amorphous SiN:H containing 20 at.% hydrogen (modeled as Si<sub>44</sub>N<sub>62</sub>H<sub>26</sub>), reaction Si-H + H2O → Si-OH + H2 of one molecule with one Si-H bond, at one 1.48 Å bond picked as typical, with the attacked Si bonded to H at 1.48, N at 1.74, N at 1.75 and N at 1.78 Å, and the leaving H to 1 Si, before the molecule comes | r2SCAN+rVV10 (remark: the glass is a bond-switching model) | Bader charge on the attacked Si atom: 2.97 e | Bader charge of the leaving hydrogen: -0.66 e
gaseous TeHBr, name: bromohydridotellurium | ωB97X-D3(BJ) | harmonic wave number ν̃ of vibration 1 of 3 in order of increasing energy: 282 cm-1 | harmonic wave number ν̃ of vibration 2 of 3 in order of increasing energy: 664 cm-1 | harmonic wave number ν̃ of vibration 3 of 3 in order of increasing energy: 2200 cm-1
gas-phase reaction AlH3 → AlH2 + H | PBE0-D3(BJ) (remark: not checked against measurements) | reaction enthalpy at 298 K: 333.3 kJ/mol | entropy of reaction at 298 K and 1 bar: 121 J/(mol K)
amorphous InGaZnO_x (In/Ga/Zn molar ratio 2/1/1), In atom (bonded to 5 O at 2.09 to 2.20 Å), defect-free, quenched sample 5 | LAK on r2SCAN geometries (remark: such values missed their lab check, which had only other elements; a learned potential made the glass) | ¹¹⁵In quadrupolar coupling constant C_Q: 155 MHz